DFT results

Task: estimate the PBEsol result for LaTlInBiSe4 (P2/m, No. 10).
Answer: formation energy -0.9 eV per atom

Q: What does PBEsol give for the (100) surface plane of WPtAu (P4/nmm, No. 129) (5.5-Å-thick slab)?
A: The density of states within about 0.2 eV of the Fermi level is 0.693 states/eV per atom.

Q: What does HSE06 give for the (110) surface plane of RuPtZnAl (F-43m, No. 216) (8.5-Å-thick slab)?
A: The calculated band gap is 0.0 eV.

Q: What does r2SCAN give for a Bi-on-Sn substitution (BiSn) in LaRhSn (P31m, No. 157) (on 1 of 9 sublattice sites)?
A: The substitution energy is 0.1 eV.

Q: What does PBEsol give for Zr3Ti3Sn2 (Pm, No. 6)?
A: The density of states within about 0.4 eV of the Fermi level is 1.041 states/eV per atom and the energy of mixing from Ti3Sn and Zr3Sn in the Pmmn structure is 33.08 meV/atom.

Task: estimate the TM result for TbCu4In (F-43m).
Answer: density of states within about 0.4 eV of the Fermi level 0.684 states/eV per atom, spin polarisation near the Fermi level -71.03 % and largest spin moment on one atom 5.761 μB

Task: estimate the LDA result for the (110) surface of MoO2 (Fm-3m) (8.7 Å film).
Answer: largest spin moment on one atom 1.504 μB

Q: What does HSE06 give for Bi4P4TeS3 (Pm, No. 6)?
A: The calculated band gap is 0.0 eV.